Computed values

CuCoS2, film with its surfaces parallel to the (11-20) planes, thickness t ≈ 12 Å (ordered-cell indices) / LDA / work function: 5.33 eV
Ni2Si (10-10) surface (No. 189), 22.1 Å slab / r²SCAN+rVV10 / work function: 5.06 eV; vs measured: Ni2Si (Pnma): work function 4.94 eV
LaAg3Sb2 (10-10) surface (No. 164), 16.0 Å slab / PBEsol+D3 / work function: 4.08 eV
YVGe (100) surface (No. 129), 3.9 Å slab / LDA / work function: 3.37 eV
Ta2TiO6 (001) surface (No. 136), 13.3 Å slab / r²SCAN / work function: 3.39 eV
RuCoNi2 (R-3m), (10-10) surface, 5.1 Å film / PBEsol / work function: 4.82 eV
Pt2NiSi4 (11-20) surface (No. 166), 9.4 Å slab / HISS / work function: 5.03 eV
VSn2S6 (No. 148), two-dimensional crystal, 2L / r²SCAN+D3(BJ) / work function: 6.17 eV